| Formula | Symmetry | Case | lab value | Functional | Remark | Result |
|---|---|---|---|---|---|---|
| Hf₂Ti₂Ag₃ | I4/mmm | no spin | - | r2SCAN | - | K_0 123 GPa |
| Mg2GeO4 | Fd-3m | - | Mg2GeO4 (spinel, Fd-3m): optical gap = 5.1 eV (film, spectroscopic ellipsometry) | G₀W₀@r2SCAN | - | minimum direct G0W0 band gap (r2SCAN starting point) 6.53 eV; offset of the smallest direct gap above the band gap in G0W0 starting from r2SCAN 0.00 eV |
| V₅O₁₁ | C2/m | - | - | r2SCAN | the magnetic order is undecided | net magnetic moment μ 0.19 μ_B/atom |
| LiSiBO₄ | I4̄ | - | - | r2SCAN+rVV10 | - | computed smallest direct band-gap energy E_g,dir 7.90 eV |